HISS gives interstitial H in amorphous SnO2 (mean over sites) (remark: a learned potential made the glass; not checked against measurements; some of its traps are shallow in r2SCAN, and may ionise in a larger cell) an energy difference at charge -1 (hydroxyl next to two trapped electrons minus hydride) of -1.18 eV.